Simulation summary

NiSi (space group Pnma), migration of the H interstitial, over-barrier hopping only, along [010], where diffusion is fastest by RPBE + harmonic transition-state theory on rescaled r2SCAN geometries and vibrations (remark: not checked against measurements) → base-10 logarithm of the diffusivity D (m²/s) at 100 °C -10.4, base-10 logarithm of the diffusivity D (m²/s) at 400 °C -8.4, base-10 logarithm of the diffusivity D (m²/s) at 800 °C -7.5, diffusion activation energy Q (from the slope of the Arrhenius plot at 400 °C) 0.33 eV, log10 of the diffusion pre-exponential factor D_0 (m²/s) at 400 °C -6.0
Rh (space group Fm-3m), F migration by the interstitial mechanism by RPBE + harmonic transition-state theory on rescaled r2SCAN geometries and vibrations (remark: not checked against measurements; most of the impurity would be trapped at vacancies, so a measured diffusivity would be lower) → base-10 logarithm of the diffusivity D (m²/s) at 100 °C -17.5, base-10 logarithm of the diffusivity D (m²/s) at 400 °C -12.8, base-10 logarithm of the diffusivity D (m²/s) at 800 °C -10.5, diffusion activation energy Q (from the slope of the Arrhenius plot at 400 °C) 0.80 eV, log10 of the diffusion pre-exponential factor D_0 (m²/s) at 400 °C -6.8
TiAl (space group P4/mmm), migration of the F interstitial, along [001], the fastest diffusion direction by r2SCAN+rVV10 + harmonic transition-state theory on rescaled r2SCAN geometries and vibrations (remark: not checked against measurements; run without spin, though r2SCAN would give the crystal moments) → base-10 logarithm of the diffusivity D (m²/s) at 100 °C -15.6, base-10 logarithm of the diffusivity D (m²/s) at 400 °C -11.3, base-10 logarithm of the diffusivity D (m²/s) at 800 °C -9.3, diffusion activation energy Q (from the slope of the Arrhenius plot at 400 °C) 0.71 eV, log10 of the diffusion pre-exponential factor D_0 (m²/s) at 400 °C -6.0
TiN (space group Fm-3m), Ar migration by the interstitial mechanism, at rest Ar takes a site of N and pushes that atom out by r2SCAN+rVV10 + harmonic transition-state theory on rescaled r2SCAN geometries and vibrations (remark: not checked against measurements; the small cell strains the interstitial, raising its energy; the small cell strains the saddle, raising its energy; most of the impurity would be trapped at vacancies, so a measured diffusivity would be lower) → base-10 logarithm of the diffusivity D (m²/s) at 100 °C -29.0, base-10 logarithm of the diffusivity D (m²/s) at 400 °C -19.6, base-10 logarithm of the diffusivity D (m²/s) at 800 °C -15.2, diffusion activation energy Q (from the slope of the Arrhenius plot at 400 °C) 1.56 eV, log10 of the diffusion pre-exponential factor D_0 (m²/s) at 400 °C -7.9
PtAl2 (space group Fm-3m), migration of the H interstitial, excl. tunneling effects by RPBE + harmonic transition-state theory on rescaled r2SCAN geometries and vibrations (remark: not checked against measurements; the saddle has a very soft mode, so its vibrations are rough) → base-10 logarithm of the diffusivity D (m²/s) at 100 °C -9.4, base-10 logarithm of the diffusivity D (m²/s) at 400 °C -8.1, base-10 logarithm of the diffusivity D (m²/s) at 800 °C -7.4, diffusion activation energy Q (from the slope of the Arrhenius plot at 400 °C) 0.23 eV, log10 of the diffusion pre-exponential factor D_0 (m²/s) at 400 °C -6.4
TaN (space group P-6m2), migration of the He interstitial, direction of minimum diffusivity, lying in the (001) plane by RPBE + harmonic transition-state theory on rescaled r2SCAN geometries and vibrations (remark: not checked against measurements; most of the impurity would be trapped at vacancies, so a measured diffusivity would be lower) → base-10 logarithm of the diffusivity D (m²/s) at 100 °C -38.3, base-10 logarithm of the diffusivity D (m²/s) at 400 °C -23.6, base-10 logarithm of the diffusivity D (m²/s) at 800 °C -16.8, diffusion activation energy Q (from the slope of the Arrhenius plot at 400 °C) 2.44 eV, log10 of the diffusion pre-exponential factor D_0 (m²/s) at 400 °C -5.3
TiB2 (space group P6/mmm), migration of the H interstitial, over-barrier hopping only, along the fastest axis, (001) in-plane by RPBE + harmonic transition-state theory on rescaled r2SCAN geometries and vibrations (remark: not checked against measurements) → base-10 logarithm of the diffusivity D (m²/s) at 100 °C -13.9, base-10 logarithm of the diffusivity D (m²/s) at 400 °C -10.8, base-10 logarithm of the diffusivity D (m²/s) at 800 °C -9.3, diffusion activation energy Q (from the slope of the Arrhenius plot at 400 °C) 0.52 eV, log10 of the diffusion pre-exponential factor D_0 (m²/s) at 400 °C -6.9
an extra N atom in amorphous MoN, mean over cells, no tunneling by RPBE + harmonic transition-state theory on rescaled r2SCAN geometries and vibrations (remark: not checked against measurements; the glass itself settled at a saddle, which makes this unsure; a most stable site has a host atom moved to another place, and a lower one may have been missed; one hop may have a higher saddle; the chain of hops may not join up in DFT; leaves out a cell with no converged saddle; exchange with the host's own atoms wasn't searched, and may be easier; for H in metallic glasses such barriers are mostly above the measured ones; a learned potential made the glass; may be off by several orders of magnitude) → lg(D/(m²·s⁻¹)) at 25 °C -45.6, lg(D/(m²·s⁻¹)) at 100 °C -37.7, lg(D/(m²·s⁻¹)) at 400 °C -23.9